Compound  Symmetry  Method  Result
CaZn₃Ga₂  No. 71  r2SCAN  mean atoms-in-molecules (AIM) basin volume for Ca 13.5 Å³; mean atoms-in-molecules (AIM) basin volume for Zn 18.2 Å³; mean atoms-in-molecules (AIM) basin volume for Ga 20.8 Å³
La₅IrIn  No. 123  r2SCAN  mean atoms-in-molecules (AIM) basin volume for La 28.1 Å³; mean atoms-in-molecules (AIM) basin volume for Ir 35.4 Å³; mean atoms-in-molecules (AIM) basin volume for In 42.9 Å³